We ran HSE06 on r2SCAN geometries on an O atom (neighbours Zn at 1.83 Å (which has 3 O), Ga at 1.88 Å (4 O), In at 2.08 Å (4 O); 3.21 Å from the defect) at an O vacancy (charge +2; the missing O was bonded to 2 In and 1 Zn; nearest metals Zn at 2.4 Å, Zn at 2.8 Å, In at 2.9 Å, Ga at 3.9 Å and Zn at 4.0 Å) in amorphous InGaZnO4 of low density (4.75 g/cm³) (remark: such values missed their lab check; a learned potential made the glass; includes a lasting rearrangement of the glass) and found that its ¹⁷O quadrupolar coupling constant C_Q is 5.01 MHz and its quadrupolar asymmetry is 0.19.